Task: estimate the SevenNet-0 (machine-learned potential) result for CrCo8 [No. 139] (remark: without LO-TO splitting).
Answer: highest Γ-point phonon frequency 243 cm⁻¹

Task: estimate the r²SCAN+D3(BJ) result for C16H10ZnN4O2 [No. 2] (remark: without LO-TO splitting).
Answer: highest Γ-point phonon frequency 3207 cm⁻¹